1. O adlayer on the mixed Al/Ir-terminated IrAl(110) surface, periodic surface cell of 1.02 square nanometres: r2SCAN+rVV10//rev-vdW-DF2 (remark: not checked against measurements; the surface itself rearranges) average formation energy per adsorbate with respect to O2 gas, 8.8 adsorbates/nm² -3.03 eV, average formation energy per adsorbate with respect to O2 gas, 9.8 adsorbates/nm² -2.98 eV, average formation energy per adsorbate with respect to O2 gas, 11.7 adsorbates/nm² -2.88 eV, average formation energy per adsorbate with respect to O2 gas, 13.7 adsorbates/nm² -2.77 eV, average formation energy per adsorbate with respect to O2 gas, 15.6 adsorbates/nm² -2.67 eV
2. SiI4 on Si-terminated Mo5Si3(110): optB88-vdW//rev-vdW-DF2 (remark: the same calculation in rev-vdW-DF2 missed its lab check on binding energies) adsorption Gibbs free energy ΔG_ads(T, p) at T = 200 °C and p = 10 Pa, harmonic approximation -1.31 eV, adsorption Gibbs free energy ΔG_ads(T, p) at T = 300 °C and p = 10 Pa, harmonic approximation -1.04 eV, adsorption Gibbs free energy ΔG_ads(T, p) at T = 400 °C and p = 10 Pa, harmonic approximation -0.77 eV